First-principles data

Formula, System, Functional, Remark, "Transition-state level, with the zero of energy at the separated reactants [eV]", Surface reaction barrier starting from the adsorbed state [eV], "Change in transition-state energy due to the inhibitor (inhibited − uninhibited, most favorable site on each) [eV]"
bare W(110) surface, "reaction Ru(EtCp)2 → Ru(EtCp)* + EtCp* (Ru(EtCp)2 = bis(ethylcyclopentadienyl)ruthenium) at a full inhibitor layer of butanethiol (bound by BuSH → C4H9S* + ½ H2; 6.1 per nm²), less one molecule per cell,, in-plane cell area 1.48 nm²", r2SCAN+rVV10, "not checked against measurements; a structure isn't fully relaxed; from a constrained structure, not a true saddle; the reference layer relaxed to a lower form", 4.35, 4.94, 7.77